{"compound": "c-Si", "system": "Se–Sn complex (Se(Si)–Sn(Si)), charge +1, spin 1/2, about C3v symmetry, nucleus: Si with 4 Si at 2.36 Å, 5.81 Å from the atom with the most spin, mean of 6 alike", "method": "HSE06 hybrid DFT", "remark": "probably depends on the cell's size; the isotropic part lacks core polarization", "isotropic hyperfine interaction with the ²⁹Si nucleus [MHz]": -16.2, "A_dip(²⁹Si) (A∥ = A_iso + 2A_dip) [MHz]": -0.50}
{"compound": "4H-SiC", "system": "As–F complex (As(Si)–F(C)), 4H polytype, charge +1, spin 1/2, on the hexagonal site of Si and the quasi-cubic site of C, about C1 symmetry, nucleus: Si with 4 C at 1.88 to 1.90 Å, 3.11 Å from the atom with the most spin", "method": "DD-PBE0 on HSE06 geometries", "remark": "the isotropic part lacks core polarization", "isotropic hyperfine interaction with the ²⁹Si nucleus [MHz]": -26.9, "A_dip(²⁹Si) (A∥ = A_iso + 2A_dip) [MHz]": -2.00}
{"compound": "monoclinic HfO₂", "system": "F–Si complex (F(O)–Si(Hf)), charge 0, spin 1/2, on the O site with 3 Hf at a mean 2.08 Å, about C1 symmetry, nucleus: Si with 3 O at 1.68 to 1.72 Å, part of the defect and with the most spin", "method": "PBEsol on HSE06 geometries", "remark": "the isotropic part lacks core polarization", "isotropic hyperfine interaction with the ²⁹Si nucleus [MHz]": -1769, "A_dip(²⁹Si) (A∥ = A_iso + 2A_dip) [MHz]": -50.2}
{"compound": "zincblende Si₀.₅Ge₀.₅", "system": "Ir incorporated on the Si sublattice (Ir(Si)), an ordered alloy, charge 0, spin 1/2, about C3v symmetry, nucleus: Si with 4 Ge at 2.40 Å, 7.78 Å from the atom with the most spin, mean of 3 alike", "method": "DD-PBE0 on HSE06 geometries", "remark": "rough, as it's sensitive to the k-mesh; the isotropic part lacks core polarization", "isotropic hyperfine interaction with the ²⁹Si nucleus [MHz]": -5.32, "A_dip(²⁹Si) (A∥ = A_iso + 2A_dip) [MHz]": -1.40}
{"compound": "h-BN", "system": "Si–Si complex (Si(B)–Si(B)), at the measured lattice, charge +1, spin 1/2, about C1 symmetry, nucleus: Si with 3 N at 1.69 to 1.71 Å, part of the defect and with the most spin", "method": "r2SCAN on HSE06 geometries", "remark": "the isotropic part lacks core polarization", "isotropic hyperfine interaction with the ²⁹Si nucleus [MHz]": -895, "A_dip(²⁹Si) (A∥ = A_iso + 2A_dip) [MHz]": -61.2}
{"compound": "β-Si₃N₄", "system": "Nb incorporated on the Si sublattice (Nb(Si)), charge -1, spin 1, about Cs symmetry, nucleus: Si with 4 N at 1.67 to 1.73 Å, 3.18 Å from the atom with the most spin", "method": "DD-PBE0 on HSE06 geometries", "remark": "the isotropic part lacks core polarization", "isotropic hyperfine interaction with the ²⁹Si nucleus [MHz]": -16.9, "A_dip(²⁹Si) (A∥ = A_iso + 2A_dip) [MHz]": -1.18}
{"compound": "Si₂N₂O", "space_group": "Cmc2₁, #36", "system": "Cr incorporated on the Si sublattice (Cr(Si)), charge -2, spin 2, about C1 symmetry, nucleus: Si with 1 O at 1.64 Å and 3 N at 1.65 to 1.74 Å, 2.97 Å from the atom with the most spin", "method": "r2SCAN on HSE06 geometries", "remark": "the isotropic part lacks core polarization", "isotropic hyperfine interaction with the ²⁹Si nucleus [MHz]": -5.81, "A_dip(²⁹Si) (A∥ = A_iso + 2A_dip) [MHz]": -0.47}
{"compound": "zircon-type HfSiO₄", "system": "B–vacancy complex (B(Si)–V(O)), charge 0, spin 1/2, about Cs symmetry, nucleus: Si with 4 O at 1.62 to 1.63 Å, 3.6 Å from the atom with the most spin", "method": "HSE06 hybrid DFT", "remark": "the isotropic part lacks core polarization", "isotropic hyperfine interaction with the ²⁹Si nucleus [MHz]": -12.2, "A_dip(²⁹Si) (A∥ = A_iso + 2A_dip) [MHz]": -0.70}
{"compound": "α-quartz SiO2", "space_group": "P3221", "system": "Hf on Si's site next to S on O's site, charge +3, spin 1/2, about C1 symmetry, nucleus: Si with 3 O at 1.59 Å and 1 S at 2.34 Å, 2.34 Å from the atom with the most spin", "method": "PBEsol on HSE06 geometries", "remark": "the isotropic part lacks core polarization", "isotropic hyperfine interaction with the ²⁹Si nucleus [MHz]": 19.4, "A_dip(²⁹Si) (A∥ = A_iso + 2A_dip) [MHz]": 0.54}